Simulation summary

Compound & System & Functional & Energy of the activated complex relative to the reactant in the gas phase [eV] \\
\hline
reaction Ru(CH2CHCHCH2)(PhEt)* → Ru(CH2CHCHCH)(PhEt)* + H* on Ru(0001) & PhEt: ethylbenzene & RPBE//rev-vdW-DF2 & -0.15 \\